First-principles data

tetragonal CoRh5 in P4/mmm by DFT-r2SCAN (remark: doubtful: a reported test of magnetic order or of stability may not show what is said of it) => largest spin moment on one atom 2.109 μB